1. Cu3In2AlO6 [C2/m], +3% biaxial strain in the (010) plane: PBE (remark: doubtful) hole mass (harmonic mean over directions) 1.266 m_e
2. gallium aluminum phosphide (GaAlP2) [R3m]: GLLB-SC hole mass (harmonic mean over directions) 0.345 m_e
3. zirconium platinum sulfide (ZrPtS4) [C2/m], uniaxial strain ∥ [001]: +1.6%: optB88-vdW hole mass (harmonic mean over directions) 0.783 m_e
4. chalcopyrite copper aluminum disulfide, uniaxial strain ∥ [100]: +1%: PBE hole mass (harmonic mean over directions) 0.738 m_e, energy relative to the unstrained cell 0.333 meV/atom, uniaxial stress, positive in tension 0.618 GPa [experiment: unstrained CuAlS2 (I-42d): hole mass 1.1 m_e (single crystal, heavy holes, topmost valence band V1, from exciton translation mass 1.0-1.3, exciton reflectivity analysis)]
5. Sn3CdO4 [P3m1]: rev-vdW-DF2 hole mass (harmonic mean over directions) 0.490 m_e
6. wurtzite gallium nitride [P63mc], ε_biax = +1% in the (0001) plane: LDA hole mass (harmonic mean over directions) 0.408 m_e, energy relative to the unstrained cell 3.009 meV/atom, mean in-plane stress, positive in tension 4.209 GPa [experiment: unstrained GaN (hexagonal, P63mc): hole mass 0.6 m_e (298 K)]
7. β-quartz silica, uniaxial strain ∥ [0001]: +2%: GLLB-SC (remark: doubtful) hole mass (harmonic mean over directions) 2.475 m_e
8. Pb6Zn2S3Se5 [Pm]: r²SCAN hole mass (harmonic mean over directions) 0.778 m_e
9. strontium hafnium titanium oxide (Sr2HfTiO6) [Pmm2]: SCAN (remark: doubtful) hole mass (harmonic mean over directions) 1.329 m_e
10. tin nitride (Sn3N4) [I-43d]: PBEsol (remark: doubtful: the gap is so narrow that the bands may be inverted) hole mass (harmonic mean over directions) 0.908 m_e
11. scandium indium aluminum nitride (ScInAlN3) [P3m1]: AM05 hole mass (harmonic mean over directions) 0.610 m_e
12. barium aluminum tin oxide (BaAl2SnO6) [R32], pressurized to 5 GPa: PBEsol (remark: doubtful: the gap is so narrow that the bands may be inverted) hole mass (harmonic mean over directions) 1.003 m_e